DFT results

Within PET-OMat-S (machine-learned potential), CoIn2 (Fddd, orthorhombic) is found to have an enthalpy of formation of 0.0 eV atom⁻¹.
Within r²SCAN, SbGa3S4Te2 (Cm) is found to have a calculated E_g^dir of 1.102 eV.
Within LDA+SOC, Ru2NiSn (P4/mmm, tetragonal) is found to have a calculated energy gap of 0.0 eV.
WGaP (C2) (+3% biaxial strain in the (001) plane) was studied in MACE-MPA-0 (machine-learned potential), where its volume per atom equals 15 A^3/atom.
Within r²SCAN, Nb2Ni2Zn3 (C2/m) is found to have a shortest Ni–neighbor distance in the first coordination shell of 2.408 Å and a maximum first-shell bond length around nickel of 2.832 Å.
Sn7Se5Te2 (R-3m, rhombohedral) (applied [0001]–[1-100] shear of +3.38%) was studied in r²SCAN, where its E_strain equals 4.698 meV/atom and its shear stress equals 1.536 GPa.
ScSb3Se4TeS (Pm, monoclinic) was studied in GLLB-SC, where its calculated energy gap equals 0.7 eV.
ZrNbO4 (R-3m, rhombohedral) (uniaxial strain ε = +2% along [0001]) was studied in DFT-LDA, where its electronic density of states near the Fermi level (within about 0.2 eV) equals 1.028 states/eV per atom.
Within GGA-PBEsol, PbNb6S16 (Amm2, orthorhombic) is found to have an enthalpy of formation of -0.7 eV atom⁻¹.
Within r²SCAN, HfSn2 (P6422, hexagonal) is found to have a volume per atom of 22 A^3/atom.
CaPdP (P63/mmc, hexagonal) (+1% equibiaxial strain in (10-10)) was studied in rMS-RPBEl, where its volume per atom equals 21 A^3/atom.
HgCd4Se2Te3 (R3m, rhombohedral) was studied in MACE-MPA-0+D3(BJ) (machine-learned potential), where its modulus of rigidity (Hill average) equals 11.51 GPa, its Hill Young's modulus E_H equals 31.58 GPa, its elastic stiffness constant C11 equals 61.05 GPa, its elastic stiffness constant C12 equals 32.81 GPa, its elastic stiffness constant C13 equals 28.45 GPa and its elastic stiffness constant C33 equals 66.44 GPa.